First-principles data

When TaCoNi2 in P4/mmm is calculated with DFT (r2SCAN), the elastic-constant Debye temperature T<sub>D</sub> is 462.2 K.